First-principles data

S at the Σ5 (310)[001] symmetric tilt grain boundary in fcc Cu, most stable interstitial site, one solute atom per 0.81 nm² by r²SCAN (remark: this method missed its lab check) → energy change on moving the solute from a substitutional site in bulk Cu to the segregation site -0.65 eV
Ta(NH2)Cl2(ads) → TaCl2(ads) + NH2(ads) on ε-TaN(10-11) (N termination) by rev-vdW-DF2 (remark: this method puts whole depositions too far uphill) → ΔE of reaction with adsorbates at infinite separation -0.32 eV
SiO adsorbed on the Ru (10-15) facet by rev-vdW-DF2 → ΔE_ZPE upon adsorption 0.05 eV, net charge of the adsorbed species by Bader analysis -0.07 e, Δφ on adsorption at 1.35 nm² per adsorbate 0.09 eV, upper end of the adsorbate's harmonic vibrational spectrum 775 cm⁻¹
underdense amorphous InGaZnO4 of density 5.53 g/cm³, Ga atom (bonded to 5 O; 3.77 Å from the defect) at interstitial H (charge -1; as a hydroxyl; nearest metals Zn at 2.5 Å, Zn at 2.5 Å, In at 2.6 Å, Ga at 2.7 Å and Ga at 2.9 Å) by r²SCAN (remark: not checked against measurements; a learned potential made the glass; metals trap two of the electrons, and in HSE06 such forms are almost never as stable as charge +1; without the cell's charged background, about 0.2 eV higher per unit of positive charge; with the core hole its sign may differ) → initial-state Ga 1s core-level binding energy shift relative to the Ga average in the defect-free film -0.43 eV, initial-state Ga 1s core-level shift (CLS) from the same atom's binding energy in the pristine structure -0.23 eV
non-crystalline In–Ga–Zn oxide with [In]:[Ga]:[Zn] = 10:1:1, O atom (bonded to 3 In at 2.04 to 2.15 Å), quenched sample no. 1, free of defects by LAK on r²SCAN geometries (remark: such values missed their lab check; a learned potential made the glass) → ¹⁷O NMR quadrupolar coupling parameter C_Q 4.17 MHz
the third transition state in the aqueous oxidation of the Ge-Si bond of Ge(SiH3)(OH)2-SiH3 (a cluster model of SiGe) by HO2⁻, 2 further explicit waters, etchant at 1 mol/L, multistep oxidation; at this point: Ge-Si breaks by ωB97M-V/SMD//B3LYP-D4 → Wiberg index of the scissile Ge–Si bond to the leaving group 0.32, IAO partial charge of the central Ge 0.54 e, charge of the departing Si atom in the intrinsic atomic orbital basis 0.87 e
H interstitial defect in amorphous Ga2O3, Δμ = 0 relative to ½H2, EF = CBM, sample 6 with 180 atoms by HSE06 (remark: a learned potential made the glass; the activation energy is too high, to judge by measurements) → formation energy of the most stable site plus percolation barrier for migration, charge +1 1.13 eV
gas-phase oxidative addition Ru(cymene) + H2 → RuH2(cymene), cymene: p-cymene by PBE0-D3(BJ) on a saddle from the learned potential OrbMol-v2 (remark: not checked against measurements; DFT didn't confirm this saddle) → transition-state electronic energy relative to the separated reactants (triplet path, step 1 of 2) -11.6 kJ/mol
bilayer of a-ZrO2 on top of a-Al2O3, O atom (bonded to 3 Al at 1.75 to 2.04 Å; 3.5 Å from the defect's centre; 3.3 Å into the amorphous Al2O3 from the interface) at interstitial H (charge -1; 2.0 Å into the amorphous Al2O3 from the interface) in a stack by r²SCAN ΔSCF on HSE06 geometries (remark: atoms' shifts narrowly missed their lab check; one small model of the interface; includes a wider rearrangement of the stack; includes this model's interface dipole) → EB − ⟨EB⟩ for O 1s (average taken inside the amorphous ZrO2 without the defect) 0.52 eV
the 180° domain wall on (11-20) in wurtzite BeO, the armchair inversion boundary, at +4% biaxial strain across the polar axis by r²SCAN+rVV10 (remark: not checked against measurements) → domain wall energy per unit area 219.2 mJ/m², activation energy per unit area for moving the entire domain wall one step 249.2 mJ/m², depinning field for rigid motion of the whole domain wall at 0 K 30 MV/cm, polarization jump across the domain wall 227.7 μC/cm2
a-InZnO (In:Zn = 1:3), O atom (neighbours Zn at 1.93 Å (which has 4 O), Zn at 1.95 Å (3 O), Zn at 1.95 Å (3 O), In at 2.22 Å (5 O); 2.48 Å from the defect) at an O vacancy (charge +1; the missing O was bonded to 1 In and 3 Zn; nearest metals Zn at 2.0 Å, Zn at 2.2 Å, In at 2.4 Å, Zn at 2.8 Å and Zn at 3.4 Å) by LAK on r²SCAN geometries (remark: not checked against measurements; a learned potential made the glass; it may ionize in a larger cell; this form is never the stable one in HSE06) → Fermi contact coupling A_iso of ¹⁷O -80.0 MHz, smallest-magnitude ¹⁷O A-tensor principal component -70.0 MHz, ¹⁷O HFC tensor principal value of intermediate magnitude -70.0 MHz, ¹⁷O hyperfine principal value (largest in magnitude) -102 MHz
isolated neutral K–Rb diatomic system, head-on approach along the lowest potential curve found, at the stated c.m. energy by scalar-relativistic Hartree-Fock (remark: not checked against measurements) → minimum internuclear distance at a collision energy of 1000 eV 0.547 Å, minimum internuclear distance at a collision energy of 3000 eV 0.374 Å
Mo(CO)6(g) → Mo(s) + 6 CO(g) by r²SCAN+rVV10//rev-vdW-DF2 (remark: this method missed its lab check, putting depositions too far uphill) → electronic energy change of the reaction, ΔE 5.26 eV, ΔG_rxn (200 °C, each gas at 1 bar) 1.50 eV, ΔG_rxn (300 °C, each gas at 1 bar) 0.79 eV, ΔG_rxn (400 °C, each gas at 1 bar) 0.09 eV
Si, substitutional N next to substitutional Au, charge -1, spin 1/2, about Cs symmetry, nucleus: Si with 4 Si at 2.31 to 2.36 Å, 3.83 Å from the atom with the most spin, mean of 2 alike by HSE06 (remark: the isotropic part lacks core polarization) → ²⁹Si isotropic hyperfine coupling constant -19.2 MHz, silicon-29 dipolar hyperfine coupling constant (A∥ − A_iso)/2 -2.50 MHz
α-GeSe in Pnma, C interstitial by DD-RSH-CAM (remark: a lower state may be missing; not converged with the cell's size; this method missed its lab check) → (2-/0) transition level above the valence band 0.55 eV, (2-/0) transition level below the conduction band 0.74 eV
IrCl(ads) → Ir(ads) + Cl(ads) on Si-covered Ir(111) (16.5 Si atoms/nm²), cell cross-section 1.03 nm^2 by harmonic transition-state theory on r²SCAN+rVV10//rev-vdW-DF2 (remark: the same calculation in rev-vdW-DF2 missed its lab check on clean surfaces' barriers; the surface itself rearranges; the layer has a lower arrangement that the search missed; the saddle has no imaginary mode on a rigid slab; counts from the reactant's rearranged layer; the top may be too high, as its layer is in a higher form than the reactant's; the layer is metastable) → base-10 logarithm of the per-site reverse rate constant in s⁻¹ at 300 °C and unit coverages 2.8
unsupported (210) nanosheet of 16 cation layers taken from cubic rock-salt MgO (Fm-3m), double-sided adsorption, 4 H2O per side per (2×1) cell of 39 Å² by r²SCAN+rVV10 (remark: not checked against measurements; sensitive to the arrangement of H; the k-mesh can miss a band edge) → average bulk-based EA of the two surfaces -1.62 eV
CH2CHOH adsorbed on the Rh (111) facet by RPBE//rev-vdW-DF2 (remark: the same calculation in rev-vdW-DF2 missed its lab check) → Ead (negative = bound) -0.26 eV, E_f [CH4(g)/H2O(g)/H2(g) reference] 2.89 eV
cleavage of the WH3–H bond in gas-phase WH4 by ωB97M-V//ωB97X-D3(BJ) (remark: not checked against measurements) → D_0 2.95 eV
N5Ta3 in Cmcm, Li interstitial, with Δμ_Li = -1.85 eV relative to the elemental phase by r²SCAN with HSE06 band edges + a hydrogenic model with r²SCAN's band mass (remark: a lower state may be missing; not checked against measurements) → E_f(q = 0, EF = E_VBM) 0.93 eV
orthorhombic Hf0.5Zr0.5O2 between W(001) electrodes with 6.0 more O per nm², Zr atom (bonded to 6 O at 2.02 to 2.16 Å; 3.4 Å from the defect's centre; 3.0 Å into the orthorhombic Hf0.5Zr0.5O2 from the electrode's outer plane that the polarization points towards) at Cl on O's site (1.5 Å into the orthorhombic Hf0.5Zr0.5O2 from the electrode's outer plane that the polarization points towards) in a stack by LAK ΔSCF on r²SCAN geometries (remark: atoms' shifts narrowly missed their lab check; one small model of the interface; the stack has a lower, rebuilt form; includes a wider rearrangement of the stack; without the defect, a final state screened by an electron from the metal, up to 1 eV under the poorly screened one; a final state screened by an electron from the metal, up to 1 eV under the poorly screened one) → ΔBE (Zr 3d, same atom, with defect minus without) 0.32 eV
gaseous YMe2⁺, cation of: dimethylyttrium by ωB97M-V//ωB97X-D3(BJ) → multiplicity of the most stable spin state 1
OH on P's site in free-standing monolayer phosphorene by dielectric-dependent range-separated hybrid r²SCAN (remark: such values missed their lab check) → (1-/0) acceptor level above the valence band 2.35 eV, (1-/0) acceptor level below the conduction band -0.20 eV, absolute (0/-1) transition level (vacuum level = 0) -3.41 eV
isolated neutral Be–Na diatomic system, putative electronic ground state by scalar-relativistic r²SCAN → energy of the next electron configuration found above the lowest at 0.6 Å separation 0.19 eV, energy of the next electron configuration found above the lowest at 0.7 Å separation 0.15 eV, energy of the next electron configuration found above the lowest at 0.8 Å separation 0.49 eV, energy of the next electron configuration found above the lowest at 0.9 Å separation 0.77 eV, energy of the next electron configuration found above the lowest at 1 Å separation 0.92 eV, energy of the next electron configuration found above the lowest at 1.1 Å separation 0.75 eV
AlSb in F-43m, coherent twin boundary on (111), rotation twin, 3% tensile strain normal to the plane, including the work done against that constant stress by r²SCAN → normal displacement across the fault (positive for expansion) 0.009 Å, electron potential-energy step across the fault, towards the cation face 0.001 eV
gas-phase reaction between Al(CH3)2Cl and SiH2 yielding the insertion product Al(SiH2CH3)(CH3)Cl by CCSD(T)//ωB97X-D3(BJ) → 298 K reaction enthalpy -215.7 kJ mol⁻¹
AsIn in F-43m, shifted antiphase boundary on (110), after in-plane rigid-body translation from the ideal configuration by PBEsol on r²SCAN geometries (remark: not checked against measurements) → planar fault energy 474 mJ/m²
MgZr2 in R-3m, r2SCAN structure by HSE06 + Boltzmann transport with a constant relaxation time (remark: the same calculation in r2SCAN missed its lab check on Hall coefficients for a constant mean free path; the mean Hall coefficient's sign depends on the scattering that is assumed; so anisotropic that a polycrystal's value can lie far from the mean) → low-field Hall coefficient R0 for H ∥ a at T = 295 K -6.90 ×10⁻¹⁰ m³/C, ordinary Hall coefficient R0 in the low-field limit (T = 295 K, H ∥ c, negative for electrons) -5.03 ×10⁻¹⁰ m³/C, direction-averaged ordinary low-field Hall coefficient RH at 295 K (negative for electrons) -6.28 ×10⁻¹⁰ m³/C
one Cr atom on free-standing graphene with a single C vacancy, at 6% biaxial tension by HSE06+rVV10 on r²SCAN+rVV10 geometries (remark: not checked against measurements; leaving the opening costs more) → permeation barrier across the sheet, referenced to the landing site 1.02 eV
bare m-HfO2(-111), reaction HfCl3* → HfCl2* + Cl* (further dissociation; following HfCl4 → HfCl3* + Cl*; the grafted Hf is bonded to two O of the surface), periodic surface cell, 1.31 nm² by transition-state theory on r²SCAN+rVV10 (remark: not checked against measurements) → log10 k (s⁻¹) for barrier crossing from the initial state of the path, 100 °C 4.7, log10 k (s⁻¹) for barrier crossing from the initial state of the path, 200 °C 6.2, log10 k (s⁻¹) for barrier crossing from the initial state of the path, 300 °C 7.3, log10 k (s⁻¹) for barrier crossing from the initial state of the path, 400 °C 8.0
α-cristobalite SiO2(101) with 4.9 single silanols per nm², N atom (in C9H24N3Zr; bonded to 2 C and Zr; one of 3 alike) of the adsorbed product of the step O-H* + Zr(NEtMe)4 → O-Zr(NEtMe)3* + HNEtMe, coverage 0.61 per nm² by r²SCAN ΔSCF on r²SCAN+rVV10 geometries (remark: not checked against measurements; the product may have lower forms) → shift in nitrogen 1s binding energy from that of nitrogen bonded to 2 C and Zr in gaseous tetrakis(ethylmethylamino)zirconium 0.26 eV, initial-state part of the N 1s shift (relative to N bonded to 2 C and Zr in gaseous Zr(NEtMe)4) 0.71 eV, final-state (screening) part of the N 1s shift (relative to N bonded to 2 C and Zr in gaseous Zr(NEtMe)4) -0.45 eV
decomposition of the SiN adsorbate to N and Si adatoms on silicon-terminated tetragonal WSi2(112) by optB88-vdW//rev-vdW-DF2 (remark: not checked against measurements; the surface itself rearranges) → ΔE of reaction with adsorbates at infinite separation 0.09 eV